{"compound": "HfSSe", "space_group": "C2/m", "system": "at 1.5 GPa", "method": "r²SCAN+D3(BJ)", "computed smallest direct gap [eV]": 0.979}
{"compound": "tetragonal As2 Ba5 O1 Te1", "space_group": "P4/mmm", "system": "using the Ba5Sb2OTe cell parameters", "method": "MN12-SX", "computed smallest direct gap [eV]": 0.989}
{"compound": "trigonal As4 Ge1 S1 Te6", "space_group": "P-3m1", "system": "+0.5% biaxial strain parallel to (0001)", "method": "r²SCAN0", "computed smallest direct gap [eV]": 1.050}
{"compound": "hexagonal Bi2 O9 Si3", "space_group": "P6_3/m", "system": "pressurized to 8 GPa", "method": "BLYP", "computed smallest direct gap [eV]": 3.651}
{"compound": "rhombohedral C4 Cl3 Co1 Ge1 O4", "space_group": "R3", "system": "using the C4Cl3CoO4Sn cell parameters", "method": "DD-RSH-CAM", "computed smallest direct gap [eV]": 7.490}
{"compound": "monoclinic Al2 Ba1 O6 Zr1", "space_group": "P2_1/c", "system": "pressurized to 2.5 GPa", "method": "vdW-DF-C09", "computed smallest direct gap [eV]": 4.005}
{"compound": "rhombohedral Ag3 Cs2 Fr1 Sb2", "space_group": "R-3m", "method": "r²SCAN", "computed smallest direct gap [eV]": 1.652}
{"compound": "Ruddlesden-Popper Sr2TiO4", "system": "+4.5% [110] uniaxial strain, lateral dimensions fixed", "method": "HSE03", "computed smallest direct gap [eV]": 3.230}